First-principles data

[DFT-r2SCAN] Ca2InSn (Fm-3m): interband ε2 (3 eV) = 10, interband ε2 (5 eV) = 5.3